Computed values

HfP4Pt4Ti2 [I-42m, no. 121] was studied in r²SCAN, where its formation enthalpy equals -0.87 eV per atom.
Au4BiCd2Sb2Sn3 [I-42m, no. 121] was studied in r2SCAN+SOC, where its formation enthalpy equals -0.06 eV per atom.
Within HSE, Ti2W [C2/m] is found to have a formation enthalpy of 0.07 eV per atom.
As2BaNiTi [I-4m2, no. 119] was studied in r2SCAN-L, where its formation enthalpy equals -1.00 eV per atom.
Within PET-OMat-S (machine-learned potential), AsCa2MgP [Cmc21, no. 36] is found to have a formation enthalpy of -1.07 eV per atom.
Cd3S3TeZn [P3m1, no. 156] was studied in r²SCAN, where its formation enthalpy equals -0.72 eV per atom.
BiI2PSe2 [Pm, no. 6] was studied in r²SCAN (remark: doubtful: it includes the strain energy of another functional's geometry), where its formation enthalpy equals -0.30 eV per atom.
CuScZnZr [P4mm, no. 99] was studied in TM (remark: doubtful: it includes the strain energy of another functional's geometry), where its formation enthalpy equals -0.21 eV per atom.